First-principles data

According to rev-vdW-DF2, the reaction PFO* → PF* + O* on Rh(111) has a r(O···P) of the scissile bond in the transition structure of 2.16 Å, an imaginary frequency of the transition state (magnitude, rigid slab) of 320 cm-1, a net Bader charge of the adsorbate at the transition state of -0.39 e and a ZPE correction to the forward barrier of -0.04 eV.